crystal & case & method & bond length from Zr to the ligand's carboxyl O [Å] & bond length from Zr to hydroxide [Å] & shortest bond length from Zr to water [Å] & longest bond length from Zr to water [Å] \\
\hline
aqueous [Zr(C3H2O4)(OH)(H2O)4]⁺ & distorted pentagonal bipyramidal, singlet, ligand bound by 2 carboxyl O; ligand, in any protonation state: malonate & B3LYP-D4/C-PCM with no outer waters & 2.108 & 1.926 & 2.271 & 2.334 \\